Simulation summary

Al2 N1 P5 Si2 Sr2 (P1)
functional: vdW-DF3-opt1
remark: doubtful: it includes the strain energy of another functional's geometry
E$_{mix}$ (ref. SrAlSiN$_3$ and SrAlSiP$_3$, both P21): 26.41 meV atom⁻¹